Calculated properties

compound  space group  case  functional  net spin moment [Bohr magnetons per atom]
RhCo3  Pm-3m  (311) surface, 5.4 Å film  HSE06  1.82